monoclinic ordered CdGeAs₁.₅P₀.₅ in No. 5 was studied in GW (G₀W₀@r²SCAN), where its calculated direct gap Eg^dir equals 0.77 eV, its spectral weight of the quasiparticle peak at the VBM equals 0.74, its quasiparticle renormalization factor Z at the CBM equals 0.76, its calculated band-gap energy (incl. SOC) equals 0.74 eV and its calculated min. direct gap (incl. SOC) equals 0.74 eV.
Within HSE06 hybrid DFT, KPH2S4 in I222 is found to have a calculated direct gap Eg^dir of 3.86 eV and a calculated band-gap energy (incl. SOC) of 3.51 eV.
monoclinic Zn₂SrF₆ in No. 12 was studied in HSE06 hybrid DFT, where its calculated direct gap Eg^dir equals 7.28 eV and its calculated band-gap energy (incl. SOC) equals 6.93 eV.
trigonal V₂PaRbO₈ in No. 164 was studied in HSE06 hybrid DFT, where its calculated direct gap Eg^dir equals 4.78 eV, its calculated band-gap energy (incl. SOC) equals 4.66 eV and its calculated min. direct gap (incl. SOC) equals 4.71 eV.
Within r²SCAN+U, Ba2FeO4 in Pnma is found to have a calculated direct gap Eg^dir of 1.19 eV.
orthorhombic MoCuCs₂S₄ in No. 70 was studied in HSE06 hybrid DFT, where its calculated direct gap Eg^dir equals 1.21 eV.
monoclinic C₁₄H₁₀Br₂HgN₄S₂ in No. 15 was studied in HSE06 hybrid DFT, where its calculated direct gap Eg^dir equals 3.85 eV, its calculated band-gap energy (incl. SOC) equals 3.77 eV and its calculated min. direct gap (incl. SOC) equals 3.84 eV.
monoclinic PaCaTl₂Te₄ in No. 10 was studied in HSE06 hybrid DFT, where its calculated direct gap Eg^dir equals 1.14 eV.
Na2Zn3GeP4 in Cm was studied in HSE06 hybrid DFT, where its calculated direct gap Eg^dir equals 0.20 eV, its calculated band-gap energy (incl. SOC) equals 0.20 eV and its calculated min. direct gap (incl. SOC) equals 0.20 eV.
Within r²SCAN+U+rVV10, monoclinic FeCdTlCl₅ in No. 15 is found to have a calculated direct gap Eg^dir of 2.98 eV and a calculated band-gap energy (incl. SOC) of 2.96 eV.
Within HSE06 hybrid DFT, orthorhombic BaSbO₂At in No. 63 is found to have a calculated direct gap Eg^dir of 3.57 eV, a calculated band-gap energy (incl. SOC) of 2.80 eV and a calculated min. direct gap (incl. SOC) of 2.99 eV.
Within HSE06 hybrid DFT, cubic SnPdScLi in No. 216 is found to have a calculated direct gap Eg^dir of 1.17 eV, a calculated band-gap energy (incl. SOC) of 0.60 eV and a calculated min. direct gap (incl. SOC) of 1.13 eV.
AlSe in R3m was studied in r²SCAN+rVV10, where its calculated direct gap Eg^dir equals 2.63 eV.
tetragonal ULi₄S₅ in No. 87 was studied in HSE06 hybrid DFT, where its calculated direct gap Eg^dir equals 2.06 eV, its calculated band-gap energy (incl. SOC) equals 1.74 eV and its calculated min. direct gap (incl. SOC) equals 1.74 eV.
InAl4Sb5 in Imm2 was studied in HSE06 hybrid DFT, where its calculated direct gap Eg^dir equals 1.68 eV, its calculated band-gap energy (incl. SOC) equals 1.41 eV and its calculated min. direct gap (incl. SOC) equals 1.61 eV.
Sc2Se2S in C2/m was studied in HSE06 hybrid DFT, where its calculated direct gap Eg^dir equals 1.80 eV and its calculated band-gap energy (incl. SOC) equals 1.64 eV.